Computed values

crystal & theory & γ$_{int}$ [J m⁻²] \\
\hline
AlGaAs$_{2}$(001)–IrSi interface & DFT (r2SCAN) & 1.47 \\
GaN(000$\bar{1}$)–Be$_{5}$Au interface & DFT (r2SCAN) & -0.46 \\
H-terminated diamond(111)–Y$_{3}$Si$_{5}$ interface & DFT (r2SCAN) & 0.42 \\
CdZnTe$_{2}$(001)–ScNi$_{2}$Ga interface & DFT (r2SCAN) & 0.02 \\
4H-SiC(0001)–InBi interface & DFT (r2SCAN) & 2.01 \\
GaP(110)–Gd interface & DFT (r2SCAN) & -2.70 \\
diamond(001)–Pd$_{5}$B$_{2}$ interface & DFT (r2SCAN) & 4.07 \\
6H-SiC(0001)–AuGa interface & DFT (r2SCAN) & 1.53 \\
α-Ga$_{2}$O$_{3}$(11$\bar{2}$0)–PdCu$_{3}$ interface & DFT (r2SCAN) & 2.11 \\
O-terminated diamond(110)–WC interface & DFT (r2SCAN) & -0.11 \\
Si(110)–CoSi interface, with interfacial Zr & DFT (r2SCAN) & 0.93 \\
SiGe(001)–NiB interface & DFT (r2SCAN) & 0.59 \\
Cd$_{2}$SeTe(001)–Pd$_{2}$Si interface & DFT (r2SCAN) & 1.03 \\
ZnO(000$\bar{1}$)–Pb interface & DFT (r2SCAN) & 0.58 \\
Si(001)–Zr$_{5}$Si$_{3}$ interface, with interfacial As & DFT (r2SCAN) & 0.78 \\
Si(111)–Pt interface & DFT (r2SCAN) & -3.44 \\
MoSi2 on Si(001), with segregated Sb & DFT (r2SCAN) & 1.74 \\
c-BN(001)–Zr$_{3}$Si$_{2}$ interface & DFT (r2SCAN) & 3.66 \\
MgCu2 on O-terminated diamond(001) & DFT (r2SCAN) & -3.98 \\
Si(110)–V$_{5}$Si$_{3}$ interface, with interfacial Cl & DFT (r2SCAN) & 1.43 \\
Pd2As on 3C-SiC(110) & DFT (r2SCAN) & 1.77 \\
Si(110)–Sc$_{2}$Pt interface & DFT (r2SCAN) & 0.10 \\
Si(001)–Pt$_{2}$Si interface, with interfacial F & DFT (r2SCAN) & -0.10 \\
CdSe(0001)–Pd interface & DFT (r2SCAN) & 0.34 \\